Formula	Case	Method	Remark	Energy change on adsorption of the intact molecule (negative if bound) [eV]
methylated a-SiO<sub>2</sub> representing SiOCH, with surface densities of 2.8 nm⁻² for Si-CH<sub>3</sub> and 1.4 nm⁻² for OH	(benzene)(1,3-cyclohexadiene)ruthenium adsorbed on a full inhibitor layer of bis(dimethylamino)dimethylsilane (bound by SiMe2(NMe2)2 + H* → SiC4H12N* + C2H7N; 0.7 per nm²), slab cell with a surface area of 1.45 nm²	HSE06-D3(BJ)//r2SCAN+rVV10	not checked against measurements; one patch of a glass that a learned potential made; the slab may have a lower form	-0.77
pristine W(110)	1,2,4-triazole adsorbed, slab cell with a surface area of 1.13 nm²	optB88-vdW//r2SCAN+rVV10	not checked against measurements	-2.04